Calculated properties

formula & case & theory & remark & result \\
\hline
gas-phase oxidative addition of HI to RhCl(CO) to form RhHClI(CO) & - & PBE0-D3(BJ)//ωB97X-D3(BJ) & the same calculation in ωB97M-V missed its lab check on activation energies & activation enthalpy ΔH‡ at 298 K for the singlet pathway from isolated reactants -43.4 kJ mol⁻¹ \\
CH$_{3}$C(C)NH$_{2}$ adsorbed on the Co(0001) surface & - & rev-vdW-DF2 & this method missed its lab check & E$_{form}$ (ref. CH$_{4}$(g), NH$_{3}$(g), H$_{2}$(g)) 2.52 eV \\
romarchite (tin monoxide) & Pd$_\text{i}$ center, in the growth that favours it most, with chemical potentials relative to the elements of -1.1 eV for Pd & r2SCAN+rVV10 with HSE06 band edges & an unsure finite-size correction; a lower state may be missing; the defect may not keep this charge in a larger cell; not checked against measurements & energy of formation for net charge +1 with the electron chemical potential at the VBM 2.71 eV \\
GaN (gallium nitride) & V$_\text{N}$ center, net spin 1 μB at charge +2 and 0 μB at charge +1 & DD-r2SCAN & one charge is never the lowest (negative U) & configuration-coordinate difference ΔQ between the q = +2 and q = +1 equilibrium geometries 3.50 amu^½ Å; largest atom displacement on changing charge state, +2/+1 0.22 angstrom \\
Zn and Zr co-doped wurtzite AlN (16.7% and 16.7% of cation sites, respectively) & (0001) film at +3% biaxial strain, one quasi-random Al32Zn8Zr8N48 cell & LDA & not checked against measurements & static dielectric tensor component ε$_{11}$ = ε$_{22}$ at constant strain (3 ∥ c) 11.00; static k value along c at fixed strain 16.68 \\
gas-phase dissociation ZrCl(NMe2)2⁻ → Zr(NMe2)2 + Cl⁻ & - & ωB97M-V//ωB97X-D3(BJ) & not checked against measurements; a ground state's spin is unsure; spin-contaminated & dissociation energy D_0 2.27 eV \\
polar orthorhombic (Pca21) ZrO2 with Zn on 6.25% of the cation sites and compensating vacancies on 3.12% of the O sites & stress-free, one quasi-random Zr30Zn2O62 cell, uniform polarization reversal with oxygen crossing the cation planes, through Pbcm & r2SCAN+rVV10 & this method missed its lab check; includes an atom's hop to another site; real films switch at far lower fields & intrinsic coercive field for forward switching, from the steepest slope of the energy path 19.5 MV/cm; intrinsic coercive field from max. dE/dP along the path, backward switching 10.8 MV/cm \\
interstitial hydrogen in amorphous indium gallium oxide (In:Ga = 2:1) & 180-atom sample no. 7 & HISS + transition-state theory with r2SCAN prefactors & a learned potential made the glass; the activation energy is too high, to judge by measurements & log₁₀(D / cm² s⁻¹) in charge state +1 at 100 °C -22.9; log₁₀(D / cm² s⁻¹) in charge state +1 at 200 °C -18.1; log₁₀(D / cm² s⁻¹) in charge state +1 at 300 °C -15.0; log₁₀(D / cm² s⁻¹) in charge state +1 at 400 °C -12.8 \\
gaseous CH3I & name: iodomethane & ωB97M-V//ωB97X-D3(BJ) & - & weight of I-centered 5p orbitals in the vertical-ionization hole orbital 96 %; RMS radius of the vertically ionized orbital 1.5 angstrom \\
splitting of surface-bound BOC(CH$_{3}$)(CHC(CH$_{3}$)(O)) into surface-bound acac and one B adatom on the (211) face of Rh & acac: acetylacetonate & r2SCAN+rVV10//rev-vdW-DF2 & not checked against measurements; the slab's lower magnetic state isn't used & energy change of the surface reaction, each species adsorbed on its own 0.37 eV \\
Pbcn HfO$_{2}$ (011) slab in vacuum (5 cation layers) & indexed on a 4.9 × 5.7 × 5.2 Å cell, bare & r2SCAN on r2SCAN+rVV10 geometries & not checked against measurements; it may have no barrier to the lower form; only metastable & E$_{surf}$ (mean of both faces) 1.92 J m-2; energy with respect to the bulk monoclinic (P21/c) phase 998.1 meV per cation; absolute electrostatic potential energy difference between the vacuum regions on either side of the slab 0.01 eV \\
NEt3 adsorbed on amorphous SiO2 with 4.1 OH per nm² & coverage 0.69 per nm², reacted: C6H16N (with H from the surface, unbound) & HSE06-D3//r2SCAN+rVV10 & the same calculation in r2SCAN+rVV10 missed its lab check; one small patch, and a learned potential made the glass; the surface is metastable, as it has a lower form; other products may be lower & ΔE$_{ads}$, reactive, from the gas phase (exothermic < 0) -1.52 eV \\
Ru(0001) with one hcp-bound O atom per four top-layer Ru atoms (2×2 periodicity) & C atom (in C4H12N2Si; bonded to 3 H and N; C-N 1.46 Å; one of 2 alike) of reacted SiH2(NMe2)2 (split into C4H12N2Si (on O and Ru) and 2 × H (on Ru)), coverage 0.99 per nm² & r2SCAN ΔSCF on r2SCAN+rVV10 geometries & not checked against measurements; other products may be lower; the hole is probably overscreened in this small cell & core-level C 1s binding-energy shift (relative to C bonded to 3 H and N in gaseous SiH2(NMe2)2, after adding the adsorbate-free surface's work function) -0.67 eV; final-state (screening) part of the C 1s shift (relative to C bonded to 3 H and N in gaseous SiH2(NMe2)2, after adding the adsorbate-free surface's work function) -1.45 eV \\
single-layer GeSe with the SnS-type structure & at +4% biaxial strain, relaxed from a polar start & r2SCAN & not checked against measurements & σ$_{AC}$ (2D stress along armchair, positive for tension) 0.95 N/m; σ$_{zigzag}$ (2D, tension positive) 1.98 N/m \\
the gas-phase oxidative addition RhCl(PF3) + NH3 → RhH(NH2)Cl(PF3) & - & PBE0-D3(BJ)//ωB97X-D3(BJ) & the same calculation in ωB97M-V missed its lab check on activation energies & ΔH‡(298 K) relative to separated reactants on the triplet surface 91.6 kJ mol⁻¹ \\
solid Ti(O2CtBu)3(OtBu) & molecular crystal, space group P21, 2 formula units per primitive cell & r2SCAN-D4//rev-vdW-DF2 & the same calculation in rev-vdW-DF2 missed its lab check on differences between like compounds & ΔE$_{sub}$ (static, no vibrations) 119.4 kJ mol⁻¹; heat of sublimation at 298 K (approximated as static energy − 2RT) 114.5 kJ mol⁻¹; D4 dispersion contribution to the static sublimation energy 80.0 kJ mol⁻¹ \\